DFT results

gas-phase reaction In(OSiMe3)3 → In(OSiMe3)2 + OSiMe3; a collision-limit estimate on ωB97M(2)//PBE0-D3(BJ) (remark: not checked against measurements); log10(k∞,max/s⁻¹) at 200 °C: -20.7; log10(k∞,max/s⁻¹) at 300 °C: -13.4; log10(k∞,max/s⁻¹) at 400 °C: -8.3
gas-phase reaction Ni(CO)3(PMe3) → Ni(CO)3 + PMe3; a collision-limit estimate on ωB97M-V//PBE0-D3(BJ) (remark: not checked against measurements; unsure, as CCSD(T) disagrees); log10(k∞,max/s⁻¹) at 200 °C: 4.8; log10(k∞,max/s⁻¹) at 300 °C: 7.2; log10(k∞,max/s⁻¹) at 400 °C: 9.0
the gas-phase reaction InMe2(NH2) → InMe(NH2) + Me; a collision-limit estimate on ωB97M-V//PBE0-D3(BJ) (remark: not checked against measurements); log10(k∞,max/s⁻¹) at 200 °C: -11.6; log10(k∞,max/s⁻¹) at 300 °C: -6.3; log10(k∞,max/s⁻¹) at 400 °C: -2.6
the gas-phase reaction CH2Cl2 → CHCl2 + H; a collision-limit estimate on PBE0-D3(BJ) (remark: not checked against measurements); log10(k∞,max/s⁻¹) at 200 °C: -25.2; log10(k∞,max/s⁻¹) at 300 °C: -17.8; log10(k∞,max/s⁻¹) at 400 °C: -12.6
the gas-phase reaction B(CH2tBu)Cl2 → BCl2 + CH2tBu; a collision-limit estimate on r²SCAN-D4//PBE0-D3(BJ) (remark: not checked against measurements); log10(k∞,max/s⁻¹) at 200 °C: -22.9; log10(k∞,max/s⁻¹) at 300 °C: -15.3; log10(k∞,max/s⁻¹) at 400 °C: -10.0
gas-phase reaction SnMe3(NEtMe) → SnMe3 + NEtMe; a collision-limit estimate on ωB97M(2)//PBE0-D3(BJ) (remark: not checked against measurements); log10(k∞,max/s⁻¹) at 200 °C: -10.4; log10(k∞,max/s⁻¹) at 300 °C: -5.1; log10(k∞,max/s⁻¹) at 400 °C: -1.5
gas-phase reaction Ti(NMe2)3(NSi2H6) → Ti(NMe2)3 + NSi2H6, NSi2H6: disilylamido; a collision-limit estimate on r²SCAN-D4//PBE0-D3(BJ) (remark: not checked against measurements); log10(k∞,max/s⁻¹) at 200 °C: -26.1; log10(k∞,max/s⁻¹) at 300 °C: -18.1; log10(k∞,max/s⁻¹) at 400 °C: -12.5
gas-phase reaction Ta(O)Et3 → Ta(O)Et2 + Et; a collision-limit estimate on r²SCAN-D4//PBE0-D3(BJ) (remark: not checked against measurements); log10(k∞,max/s⁻¹) at 200 °C: -12.4; log10(k∞,max/s⁻¹) at 300 °C: -6.9; log10(k∞,max/s⁻¹) at 400 °C: -3.0
gas-phase reaction CuCp(PEt3) → CuCp + PEt3; a collision-limit estimate on ωB97M-V//PBE0-D3(BJ) (remark: not checked against measurements; unsure, as CCSD(T) disagrees); log10(k∞,max/s⁻¹) at 200 °C: -6.0; log10(k∞,max/s⁻¹) at 300 °C: -1.8; log10(k∞,max/s⁻¹) at 400 °C: 1.2
gas-phase reaction ZrCl3(NHtBu) → ZrCl3 + NHtBu; a collision-limit estimate on PBE0-D3(BJ) (remark: not checked against measurements); log10(k∞,max/s⁻¹) at 200 °C: -24.1; log10(k∞,max/s⁻¹) at 300 °C: -16.4; log10(k∞,max/s⁻¹) at 400 °C: -11.0
gas-phase reaction GaMe2(StBu) → GaMe2 + StBu; a collision-limit estimate on r²SCAN-D4//PBE0-D3(BJ) (remark: not checked against measurements); log10(k∞,max/s⁻¹) at 200 °C: -18.4; log10(k∞,max/s⁻¹) at 300 °C: -11.8; log10(k∞,max/s⁻¹) at 400 °C: -7.2
gas-phase reaction ScCl2(hmds) → ScCl2 + hmds, hmds: bis(trimethylsilyl)amido; a collision-limit estimate on ωB97M-V//PBE0-D3(BJ) (remark: not checked against measurements; unsure, as CCSD(T) disagrees); log10(k∞,max/s⁻¹) at 200 °C: -32.4; log10(k∞,max/s⁻¹) at 300 °C: -23.1; log10(k∞,max/s⁻¹) at 400 °C: -16.5
the gas-phase reaction SiH3(StBu) → SiH3 + StBu; a collision-limit estimate on CCSD(T)//PBE0-D3(BJ) (remark: not checked against measurements); log10(k∞,max/s⁻¹) at 200 °C: -20.2; log10(k∞,max/s⁻¹) at 300 °C: -13.5; log10(k∞,max/s⁻¹) at 400 °C: -8.8
gas-phase reaction [InMeCl2]2 → 2 InMeCl2; a collision-limit estimate on ωB97M-V//PBE0-D3(BJ) (remark: not checked against measurements); log10(k∞,max/s⁻¹) at 200 °C: 3.7; log10(k∞,max/s⁻¹) at 300 °C: 6.3; log10(k∞,max/s⁻¹) at 400 °C: 8.1
gas-phase reaction CoCp(CO)(PEt3) → CoCp(PEt3) + CO; a collision-limit estimate on ωB97M(2)//PBE0-D3(BJ) (remark: not checked against measurements; the functionals disagree widely; far from the other functionals); log10(k∞,max/s⁻¹) at 200 °C: -16.4; log10(k∞,max/s⁻¹) at 300 °C: -10.1; log10(k∞,max/s⁻¹) at 400 °C: -5.7
the gas-phase reaction [Hf(NHMe)4]2 → 2 Hf(NHMe)4; a collision-limit estimate on ωB97M(2)//PBE0-D3(BJ) (remark: not checked against measurements); log10(k∞,max/s⁻¹) at 200 °C: 2.1; log10(k∞,max/s⁻¹) at 300 °C: 5.6; log10(k∞,max/s⁻¹) at 400 °C: 8.0